First-principles data

With HSE06, we obtain for tetragonal monostrontium ruthenate in I4/mcm an average DOS within approximately ±0.4 eV of the Fermi level of 0.183 states/eV per atom, a spin polarization near EF of -98.84 % and a max. atomic spin moment ms of 1.258 Bohr magnetons. As measured, SrRuO3 (perovskite, Pnma) has an ordered moment of 1.4 μB (for Ru, neutron diffraction).
Calculations on the Ga_B defect in V2HfB6 in P-31m (1 in every 18 substituted) with r²SCAN yield an average DOS within approximately ±0.4 eV of the Fermi level of 0.407 states/eV per atom.
Calculations on the neutral Ca_Zn defect (8-fold site) in Zn6Au3Ca2 in P31m (calculated in a cell of 33 atoms) with HSE06 yield an average DOS within approximately ±0.4 eV of the Fermi level of 0.343 states/eV per atom.
With r²SCAN, we obtain for the Mn_Fe defect in TlFe2S2 in I4/mmm (1 in every 10 substituted) an average DOS within approximately ±0.4 eV of the Fermi level of 0.416 states/eV per atom.